Au1 In1 Mg1, (110)-cut slab, about 9 Å thick by PBEsol+D3(BJ) => work function 4.2 eV
La2Pt3AgSi4 (P-4m2), neutral Si vacancy (site 1 of 3), 40-atom cell by r2SCAN+SOC => density of states N(E) averaged over approximately E_F ± 0.4 eV 0.446 states/eV per atom
I3 Mo1 (#59), Mo_I^{0} defect (site 2 of 4), 32-atom cell, Mo-rich by rVV10 (remark: doubtful) => formation enthalpy 3.1 eV
HfNb6Mo2, (001) film, about 9 Å thick (on the ordered crystal's own axes), with Ti for the outermost Nb by MS-B86bl => density of states N(E) averaged over approximately E_F ± 0.2 eV 0.972 states/eV per atom
F6 In1 V1 Zn1 (#149) by PET-OMat-S (machine-learned potential) => Hill shear modulus 12.09 GPa, VRH Young's modulus 32.30 GPa, C11 67.38 GPa, C12 39.68 GPa, C13 20.04 GPa, C33 32.95 GPa
Mg2 P2 Sr1(11-20) slab (#164), 12.8 Å film by DFT (PBEsol) => ionization energy 4.3 eV
Al1 As4 In5 N2 (#156), V_In^{0} defect (site 4 of 5), 36-atom cell by DFT (PBEsol) => density of states N(E) averaged over approximately E_F ± 0.4 eV 0.231 states/eV per atom
Ba1 Ge2 Ir1 Ru1(100) slab (#119), 17.1 Å film by DFT (PBEsol) => surface energy σ 1.5 J m⁻²
As4 Ca3 Zn2(010) slab (#12), 4.1 Å film by HSE06 hybrid DFT (remark: doubtful: it includes the strain energy of another functional's geometry) => surface energy σ 0.8 J m⁻²
GdAu2Si2 (I4/mmm), (100) surface, 6.3 Å film by HSE06 hybrid DFT (remark: doubtful: it includes the strain energy of another functional's geometry) => surface energy σ 1.3 J m⁻²
Ga1 Ru2 Sc4 Sn1 (#166) by DFT-LDA => density of states N(E) averaged over approximately E_F ± 0.4 eV 0.533 states/eV per atom
Bi2 Co1 La4(100) slab (#139), 12.4 Å film by HISS => density of states N(E) averaged over approximately E_F ± 0.2 eV 0.586 states/eV per atom
V2O5 (C2/m) by HSE06+D3 => mean interlayer d-spacing 4.563 angstrom
Fe4 Ni5 Pd1 (#47), V_Fe^{0} defect (next to 3 Fe, 8 Ni and 1 Pd), 40-atom cell, from the pure elements by r2SCAN meta-GGA => formation enthalpy 1.9 eV
Ca3 Cu4 Si2(010) slab (#12), 8.0 Å film by r2SCAN meta-GGA => surface energy σ 1.1 J m⁻²
Cl1 Er1 H1 (#166), free-standing 2D crystal, 2 layers by rVV10 => energy of cleavage 0.3 J m⁻²